gaseous CrF, name: chromium monofluoride
functional: ωB97M-V//ωB97X-D3(BJ)
remark: not checked against measurements
vertical ionization energy: 8.07 eV
adiabatic ionization energy: 7.99 eV
vertical electron affinity: 0.89 eV
adiabatic electron affinity: 0.91 eV
anion vertical detachment energy: 0.94 eV

amorphous SiO2 with 4.1 OH per nm², (cyclopentadienyl)tris(dimethylamido)hafnium adsorbed on a full inhibitor layer of butylphosphonic acid (bound by BuPO3H2 + OH* → PC4H10O3* + H2O; 3.4 per nm²), less one molecule per cell,, 1.45 nm² cell
functional: transition-state theory on rev-vdW-DF2//r2SCAN+rVV10
remark: not checked against measurements; one patch of a glass that a learned potential made; the slab has a lower form; with estimated vibrations
Arrhenius activation energy of molecular desorption (250 °C): 0.83 eV
log10 of the rate constant of molecular desorption in s⁻¹ (150 °C): 9.2
log10 of the rate constant of molecular desorption in s⁻¹ (250 °C): 11.1
log10 of the rate constant of molecular desorption in s⁻¹ (350 °C): 12.4

a-InGaZnO (In:Ga:Zn = 3:1:2), Zn atom (bonded to 4 O; 2.45 Å from the defect) at interstitial H (charge -1; as a hydroxyl; nearest metals Zn at 2.3 Å, Zn at 2.5 Å, In at 2.8 Å, In at 2.8 Å and Zn at 2.9 Å)
functional: r2SCAN
remark: such values missed their lab check; a learned potential made the glass; it may ionize in a larger cell; metals trap two of the electrons, and in HSE06 such forms are almost never as stable as charge +1
quadrupole coupling C_Q of ⁶⁷Zn: -23.4 MHz
field-gradient asymmetry η: 0.81

pristine Mo(110), reaction RuO4 → Ru* + O* + O* + O* + O*, lateral cell area: 1.12 nm²
functional: RPBE//r2SCAN+rVV10
remark: r2SCAN+rVV10 missed its lab check on barriers
activation barrier (from the adsorbed state): 2.28 eV
transition-state energy (relative to the separated reactants): -4.28 eV

amorphous indium-zinc oxide (1:3 In:Zn), O atom (bonded to 2 In and 2 Zn; 3.18 Å from the defect) at an O vacancy holding one H (charge -1; as H on metal; the missing O was bonded to 3 In and 1 Zn; nearest metals In at 1.7 Å, Zn at 2.0 Å, Zn at 2.2 Å, Zn at 2.7 Å and Zn at 3.0 Å)
functional: LAK on r2SCAN geometries
remark: such values missed their lab check; a learned potential made the glass; it may ionize in a larger cell; metals trap two of the electrons, and in HSE06 such forms are almost never as stable as charge +1
quadrupole coupling C_Q of ¹⁷O: 2.96 MHz

non-crystalline Al<sub>2</sub>O<sub>3</sub> with 7.2 surface OH groups per square nanometer, Si3H8 adsorbed, 1.11 nm² slab cell, gas phase at 10 Pa
functional: transition-state theory on rev-vdW-DF2//r2SCAN+rVV10
remark: not checked against measurements; includes a surface proton's move; one patch of a glass that a learned potential made; the slab has a lower form
log10 of the equilibrium fractional coverage by the intact molecule, ignoring reactions (250 °C): -7.0

O_i in a-In-Zn-O (In:Zn = 5:1), mean over sites, Fermi level at the conduction band minimum, against ½O<sub>2</sub>
functional: r2SCAN
remark: a learned potential made the glass; not checked against measurements, and a related check on crystals missed
formation energy (charge 0): 0.53 eV
formation energy (charge -2): -0.12 eV

gaseous Ni(CO)3, name: tricarbonylnickel
functional: ωB97X-D3(BJ)
Ni-C distance (center to ligand): 1.810 Å
C-Ni-C angle: 120 degrees

appearance of Br⁺ from gaseous AlClBr under electron impact (co-products: AlCl + 2 e⁻)
functional: B2GP-PLYP-D3(BJ)//ωB97X-D3(BJ)
remark: not checked against measurements
thermochemical threshold energy at 0 K: 14.01 eV

reaction of adsorbed PtF<sub>6</sub> with adsorbed SiH<sub>3</sub> to give adsorbed PtF<sub>5</sub> and SiH<sub>3</sub>F on silicon-terminated PtSi(011) (lattice constants b < a < c)
functional: rev-vdW-DF2
remark: this method missed its lab check; no saddle, as the path falls straight to the products; further bonds break past the saddle
energy of the proposed path's top above the separately adsorbed reactants: 0.41 eV

m-HfO<sub>2</sub>, carbon incorporated on the oxygen sublattice (C<sub>O</sub>), charge +3, spin 1/2, on the O site with 3 Hf at a mean 2.08 Å, about C1 symmetry, nucleus: O with 1 C at 1.40 Å and 3 Hf at 2.19 to 2.60 Å, 1.4 Å from the atom with the most spin
functional: HSE06
net p spin on the atom (in its PAW sphere): 0.061 electrons

Si–Ge bond cleavage in SiH(SiH<sub>3</sub>)<sub>2</sub>-GeH<sub>3</sub> (a cluster model of SiGe) by F⁻ in aqueous solution, 1 M etchant, 3 more waters treated explicitly, associative channel
functional: ωB97M-V/SMD//B3LYP-D4
remark: this method missed its lab check; no saddle was found, so a constrained structure stands in for it
electronic energy of the second transition state relative to the separated reactants (Si-Ge breaks): 41.3 kJ/mol